reduced-density amorphous InGaZnO4 (ρ = 5.53 g cm⁻³), H on metal at an O vacancy holding one H (charge -1; with two electrons trapped on metals) by DFT (r2SCAN) (remark: such values missed their lab check, which had only other elements; a learned potential made the glass; some sites may ionize in a larger cell; some sites aren't minima in HSE06; some sites include a lasting rearrangement of the glass; most sites are probably less stable than at charge +1) → size of the quadrupole coupling C_Q of ²H (mean over the 4 sites where it's bonded to 1 In and 1 Zn) 0.055 MHz, size of the quadrupole coupling C_Q of ²H (mean over the 3 sites where it's bonded to 2 Zn) 0.057 MHz
rocksalt CaO with 4 Ca replaced by Mg in a supercell of 16 formula units, one fully relaxed SQS supercell, Cm symmetry, a_pc ≤ b_pc ≤ c_pc by r2SCAN+rVV10 (remark: not checked against measurements; includes local shifts around the defects) → mean polar displacement of Ca along a 0.001 Å, mean polar displacement of Ca along b 0.001 Å, mean polar displacement of Ca along c 0.013 Å, ionic polarization from formal charges 3.1 μC/cm²